Computed values

When rock-salt-structured MgO with Mg-site Cd substitution (4 in 16 f.u.) (SQS, no configurational averaging, zero stress, space group: P1) is calculated with r2SCAN+rVV10 (remark: not checked against measurements), the effective co-ordination number of magnesium is 5.9, the maximum Mg displacement from the ideal position is 0.09 Å and the maximum O displacement from the ideal position is 0.23 Å. We ran r2SCAN+rVV10 on the tetragonal P42/nmc phase of Hf0.5Zr0.5O2 with Mg on 3.12% of the cation sublattice, 1.56% of O sites vacant for charge compensation and a further 1.56% vacant without compensation (stress-free, Zr16Hf15MgO62 SQS supercell, one configuration) and found that its ECN(Mg) is 5.0, its average bond distance of Mg to its bonded neighbors is 2.100 Å, its ECN(Hf) is 6.5, its average bond distance of Hf to its bonded neighbors is 2.129 Å, its ECN(Zr) is 6.5 and its average bond distance of Zr to its bonded neighbors is 2.155 Å.